Within DFT-PBEsol, CsCl-type RuSi is found to have a volume per atom of 12 Å³/atom.
Within DFT-PBEsol, HfNb3N4 (No. 166) (at 8 GPa) is found to have a volume change of -2.350 %.
Sn2GePb5 (No. 25) (+1% biaxial strain in the (001) plane) was studied in MACE-MPA-0 (machine-learned potential), where its ΔE vs. the undeformed cell equals 0.540 meV atom⁻¹ and its average in-plane stress (tensile positive) equals 0.229 GPa.
Within RPBE, CuAu-ordered GaAlN2 (P-4m2) (+1% biaxial strain in the (001) plane) is found to have a volume per atom of 12 Å³/atom.
Within MACE-MPA-0+D3(BJ) (machine-learned potential), ordered Ga0.375Al0.625As (No. 156) (P3m1 order with 25% unlike pairs) is found to have a formation energy from the elements of -0.4 eV/atom.
Within DFT-PBEsol, AgBi2S3Br (No. 11) (+1.2% uniaxial strain along [100]) is found to have a maximum distance from Bi to its first-shell neighbors of 3.292 Å and a mean strain normal to the load axis of -0.403 %.
Within r²SCAN+D3(BJ), a nanosheet of ordered In0.75Ga0.25Te (on the lattice of In3GaSe4) (remark: doubtful) is found to have an ionization energy of 5.0 eV.
Within rigid-ion Morse (force field), NiZnO2 (No. 8) (remark: not the ground state) is found to have a bulk modulus K of 148 GPa.